Simulation summary

With PBEsol+D3(BJ), we obtain for anti-CdCl2-type Cs2O (space group R-3m) (-1.2% biaxial strain in the (0001) plane) a strain energy of 1.005 meV atom⁻¹ and an average in-plane normal stress (+ tensile, − compressive) of -0.398 GPa.
With SCAN, we obtain for TiTaCSi (space group R3m) an average DOS within approximately ±0.2 eV of the Fermi level of 0.571 states/eV per atom and a mean Fermi velocity ⟨v_F⟩ of 4.572 10⁵ m/s.
Calculations on YScO3 (space group P3m1) (on the lattice of InScO3) with PBE0 yield a theoretical lowest direct bandgap of 6.738 eV.
Calculations on germanium disulfide (space group I4̄2d) with PET-OMat-S+D3(BJ) (machine-learned potential) (remark: doubtful: it relaxed to a cell whose proportions differ from the given one's by over 8%) yield a lowest ω_opt(Γ) (< 0 if imaginary) of 98.75 cm-1.
Calculations on La₂MnCoSi₂ (space group P4̄m2) with PW91 yield a magnetic moment per atom of 0.16 μ_B/atom.
Calculations on BaZrGe₂ (space group Pmn2₁) (+2% uniaxial strain along [010]) with DFT-LDA yield a V/N of 23.3 Å³/atom.
With PET-OMat-S (machine-learned potential), we obtain for ordered Sn₁.₅GeSi₀.₅N₄ (space group Pm) (+2% biaxial strain in the (001) plane) a strain energy of 7.954 meV atom⁻¹ and an average in-plane normal stress (+ tensile, − compressive) of 4.330 GPa.
With DFT-LDA, we obtain for ordered MgSi₀.₅Ge₀.₅O₃ (space group R3) a static relative permittivity of 9.6.
Experiment gives SnTe (Fm-3m) a bulk modulus of 42 GPa (rock-salt). With DFT-LDA, we obtain for rock-salt tin telluride a bulk modulus of 51 GPa.
With GGA-PBE, we obtain for a sheet of SnPtS4 a theoretical lowest direct bandgap of 1.762 eV.
With optB88-vdW, we obtain for TaVS₅ (space group I4mm) (at 0.5 GPa) an average DOS within approximately ±0.2 eV of the Fermi level of 0.607 states/eV per atom.
With GGA-PBE, we obtain for ordered In₀.₂₅Ga₀.₇₅P₀.₂₅As₀.₇₅ (space group Pmm2) (+1.5% uniaxial strain along [010]) a d_max from In to its first coordination shell of 2.659 Å and a mean transverse normal strain of -0.346 %.